Within optB88-vdW//rev-vdW-DF2, CH2OH adsorbed on the Ir(211) surface with 1.6 preadsorbed acetylacetonate ligands per nm² (1.82 nm² cell, acac: acetylacetonate) (remark: the same calculation in rev-vdW-DF2 missed its lab check on clean surfaces; the layer has a lower arrangement that the search missed; the search may have missed a lower arrangement of the layer) is found to have a formation energy (against CH4(g), H2O(g) and H2(g)) of 0.27 eV.
Al(N(CH3)2)(dmap) adsorbed on Al/Cu-terminated θ-CuAl2(101) (dmap: 1-dimethylamino-2-propoxide) was studied in optB88-vdW//rev-vdW-DF2 (remark: the same calculation in rev-vdW-DF2 missed its lab check), where its formation energy (against Al(s), CH4(g), H2O(g), NH3(g) and H2(g)) equals 2.44 eV.
Within HISS, Hf_Mo near the amorphous HfO2/MoS2 monolayer heterointerface (3.0 Å into the monolayer MoS2 from interface 2, at a site bonded to 6 S, Fermi level at the VBM of monolayer MoS2, against hcp Hf and bcc Mo) (remark: one site in one model; a broken-symmetry spin state; a hybrid's energy for a metal is a doubtful reference; not checked against measurements) is found to have a formation energy (charge 0) of -0.49 eV.
Within HSE06, interstitial H near the interface of GeO2 on Ge(110) (7.7 Å into the Ge from interface 1, bonded to 2 Ge at charge +1, bonded to 1 Ge at charge -1, Fermi level at the VBM of Ge, against H2 molecules) (remark: one site in one model; its depth differs with its charge; not checked against measurements) is found to have a formation energy (charge -1) of 1.96 eV.
C* on Mo(110) with 10.7 pre-adsorbed F* per nm² (1.12 nm² cell) was studied in r²SCAN+rVV10//rev-vdW-DF2 (remark: the same calculation in rev-vdW-DF2 missed its lab check on clean surfaces; the layer has a lower arrangement that the search missed), where its formation energy (against CH4(g) and H2(g)) equals 1.06 eV and its change in adsorption energy from the clean surface (positive if weaker) equals 0.12 eV.
Within rev-vdW-DF2, OH adsorbed on the Al/Cu-terminated (001) surface of η2-CuAl, indexed with b < c < a (remark: this method missed its lab check) is found to have a formation energy (against H2O(g) and H2(g)) of -1.44 eV.
F_i defect in amorphous In-Ga-Zn oxide, cation ratio In:Ga:Zn = 4:1:1 (at a site where it rests at charge -1 as a fluoride ion, with F bonded to In at 2.20 Å, In at 2.26 Å, Fermi level at the conduction band minimum, against ½F2) was studied in HISS (remark: a learned potential made the glass; not checked against measurements; one site in one model; includes a lasting rearrangement of the glass), where its formation energy (charge -1) equals -3.52 eV.
Within rev-vdW-DF2, CH3N(CH3)CH2C(CH2)O(ads) on the mixed Ni–Si termination of NiSi(010) (unit cell edges b < a < c) (remark: this method missed its lab check) is found to have a formation energy (against CH4(g), H2O(g), NH3(g) and H2(g)) of 3.46 eV.
Within HSE06, a near-interface V_Si under pseudomorphic Ge on the (001) face of Si (2.1 Å into the Si from interface 1, at a site bonded to 4 Si, Fermi level at the VBM of Ge, against Si) (remark: one site in one model; a nearby site is lower; not checked against measurements) is found to have a formation energy (charge -2) of 3.40 eV.
CH3CHI on CH2CHCHCH2-precovered Ru(0001) (2.0 CH2CHCHCH2/nm²) (1.02 nm² cell) was studied in optB88-vdW//rev-vdW-DF2 (remark: the same calculation in rev-vdW-DF2 missed its lab check on clean surfaces; an adsorbed state may be short-lived), where its formation energy (against CH4(g), HI(g) and H2(g)) equals 1.91 eV and its change in adsorption energy from the clean surface (positive if weaker) equals -0.09 eV.
SiOC(CH3)(CHC(CH3)(O)) on the Co/Si-terminated CoSi2(110) surface was studied in RPBE//rev-vdW-DF2 (remark: the same calculation in rev-vdW-DF2 missed its lab check), where its formation energy (against CH4(g), H2O(g), SiH4(g) and H2(g)) equals 5.84 eV.
adsorbed OH on Si-terminated NbSi2(10-12) carrying 13.7 pre-adsorbed O per nm² (1.53 nm² cell) was studied in rev-vdW-DF2 (remark: this method missed its lab check on clean surfaces; the surface itself rearranges; the layer has a lower arrangement that the search missed; may include a further rebuilding of the surface), where its formation energy (against H2O(g) and H2(g)) equals -2.57 eV.
a Si vacancy near the interface of Al2O3 on Si(001) (4.6 Å into the Si from interface 1, the upper (001) face of Si against Al2O3, at a site bonded to 4 Si, Fermi level at the VBM of Si, against Si) was studied in r2SCAN (remark: one site in one model; the defect moves or rebonds away from this site; a nearby site is lower; a lower state of another sort isn't counted; not checked against measurements), where its formation energy (charge -2) equals 4.34 eV.
Within rev-vdW-DF2, CCCHCO adsorbed on the Rh (100) facet (remark: this method missed its lab check) is found to have a formation energy (against CH4(g), H2O(g) and H2(g)) of 4.79 eV.
Within r²SCAN+rVV10//rev-vdW-DF2, Al(dmap) adsorbed on Al-terminated NiAl(100) (dmap: 1-dimethylamino-2-propoxide) (remark: the same calculation in rev-vdW-DF2 missed its lab check) is found to have a formation energy (against Al(s), CH4(g), H2O(g), NH3(g) and H2(g)) of 2.04 eV.
Zr(CH3) adsorbed on Al-terminated D023-ZrAl3(110) was studied in RPBE//rev-vdW-DF2 (remark: the same calculation in rev-vdW-DF2 missed its lab check), where its formation energy (against Zr(s), CH4(g) and H2(g)) equals 0.44 eV.
Within HSE06, interstitial H near the nitrided SiO2/4H-SiC(11-20) interface (2.3 Å into the amorphous SiO2 from interface 1, bonded to 1 N at charge +1, bonded to 1 Si at charge -1, Fermi level at the VBM of 4H-SiC, against H2 molecules) (remark: one site in one model; not checked against measurements) is found to have a formation energy (charge 0) of 2.58 eV.
vacant O site near the boundary between non-crystalline La2O3 and non-crystalline SiO2 (4.9 Å into the amorphous La2O3 from interface 2, at a site bonded to 4 La, Fermi level at the VBM of amorphous La2O3, against O2 molecules) was studied in HISS (remark: one site in one model; not checked against measurements), where its formation energy (charge +1) equals 2.00 eV and its formation energy (charge 0) equals 6.81 eV.
Within r2SCAN, a Si vacancy close to the SiO2/strained Si0.75Ge0.25(001) interface (in-plane lattice constant of Si) (2.2 Å into the Si0.75Ge0.25 from interface 1, at a site bonded to 1 Ge + 3 Si, Fermi level at the VBM of Si0.75Ge0.25, against Si) (remark: one site in one model; includes a wider rearrangement of the stack; the carrier is trapped on other atoms nearby; its rebonding leaves an atom further out short of a bond; not converged with the cell's size; not checked against measurements) is found to have a formation energy (charge -1) of 2.40 eV.
SiHCl2 adsorbed on Si-terminated NiSi2(111) precovered with 1.7 PF3 per nm² (1.15 nm² cell) was studied in optB88-vdW//rev-vdW-DF2 (remark: the same calculation in rev-vdW-DF2 missed its lab check on clean surfaces; an adsorbed state may be short-lived), where its formation energy (against HCl(g), SiH4(g) and H2(g)) equals -2.72 eV and its change in adsorption energy from the clean surface (positive if weaker) equals -0.18 eV.